RaO (Fm-3m), (110) surface, 10.0 Å film by SCAN+rVV10 → VBM depth below vacuum 2.52 eV
ZnWN$_2$(11$\bar{2}$0) surface (P6$_3$/mmc, #194), film thickness 4.3 Å by mBEEF → VBM depth below vacuum 4.19 eV
SbS$_2$ (C2/m, #12), 2D slab, 2-layer by HISS (remark: doubtful) → VBM depth below vacuum 5.90 eV
scheelite-type RbReO$_4$(001) surface, film thickness 13.0 Å by HSE06 → VBM depth below vacuum 8.68 eV
MgI$_2$ (P3m1, #156), 2D slab, 4-layer by GAM → VBM depth below vacuum 6.28 eV
RaCa$_2$Sb$_2$(11$\bar{2}$0) surface (P$\bar{3}$m1, #164), film thickness 10.3 Å by N12 → VBM depth below vacuum 3.44 eV
Na$_2$Li$_2$HfO$_4$(001) surface (C2/m, #12), film thickness 12.2 Å by vdW-DF2 → VBM depth below vacuum 4.58 eV
Si2Se, neutral Si-on-Se antisite in a sheet, 24-atom cell by BLYP → VBM depth below vacuum 4.69 eV
KBiSe$_2$(11$\bar{2}$0) surface (R3m, #160), film thickness 4.2 Å by PBEsol+D3(BJ) → VBM depth below vacuum 4.48 eV
Cs$_2$Li$_3$At$_5$(010) surface (C2/m, #12), film thickness 7.2 Å by TASK → VBM depth below vacuum 5.29 eV
Zr3S3Se2Te (Cm), sheet, 2 layers by r2SCAN+D3(BJ) (remark: doubtful) → VBM depth below vacuum 5.38 eV
TbH$_2$O$_2$Cl(010) surface (P2$_1$/m, #11), film thickness 3.6 Å by HSE06 (remark: not the ground state; doubtful: the cells may differ in a second way, such as a distortion that only some of them made, so their differences needn't come from the stated change) → VBM depth below vacuum 7.21 eV
MgPb$_3$SnS$_5$(11$\bar{2}$0) surface (R3m, #160), film thickness 8.1 Å by SCAN (remark: doubtful: the cells may differ in a second way, such as a distortion that only some of them made, so their differences needn't come from the stated change) → VBM depth below vacuum 4.81 eV
YLuO3 (R-3), (0001) surface, 5.0 Å film by HISS → VBM depth below vacuum 4.53 eV
Cd$_3$Zn$_2$S$_3$Se$_2$(100) surface (Imm2, #44), film thickness 4.0 Å by r2SCAN+rVV10 → VBM depth below vacuum 5.92 eV
NaFeO$_6$I(11$\bar{2}$0) surface (P312, #149), film thickness 7.5 Å by PBEsol → VBM depth below vacuum 6.89 eV
Li$_3$As(0001) surface (P6$_3$/mmc, #194), film thickness 15.6 Å by r2SCAN → VBM depth below vacuum 3.08 eV
Hf$_2$S$_3$Se (Pm, #6), 2D slab, 1-layer slab by MGGAC (remark: doubtful) → VBM depth below vacuum 6.77 eV
K$_2$TeSe$_3$(001) surface (P2$_1$/c, #14), film thickness 18.8 Å by r2SCAN → VBM depth below vacuum 5.47 eV
In$_5$PAs$_2$Sb$_2$(100) surface (I$\bar{4}$m2, #119), film thickness 8.8 Å by r2SCAN → VBM depth below vacuum 4.82 eV
Be$_2$HgZnSe$_4$(010) surface (Cm, #8), film thickness 3.9 Å by HSE06 → VBM depth below vacuum 6.66 eV
CaLaAgTe3 (P21/m), (010) surface, 8.7 Å film by PBEsol → VBM depth below vacuum 4.87 eV
SrO$_2$(010) surface (C2/c, #15), film thickness 5.7 Å by r2SCAN+rVV10 → VBM depth below vacuum 2.84 eV
Re$_2$S$_3$Se (P$\bar{1}$, #2), 2D slab, 1-layer slab by rev-vdW-DF2 → VBM depth below vacuum 5.83 eV